Computed values

| Formula | System | Theory | Remark | Shortest bond length Si-H [Å] | Longest bond length Si-H [Å] | Shortest bond length Si-Cu (to the surface) [Å] | Longest bond length Si-Cu (to the surface) [Å] | Height above the adsorbate-free surface's top heavy atom [Å] |
|---|---|---|---|---|---|---|---|---|
| clean Cu(111) surface | Si atom (bonded to 3 H, and to 2 Cu of the surface) of intact adsorbed Si2H6, surface coverage 1.14 nm⁻² | r2SCAN+rVV10 | partly dissociated, with a bond stretched by over 18%; at best metastable, as a reacted form is lower | 1.49 | 1.62 | 2.33 | 2.34 | 2.0 |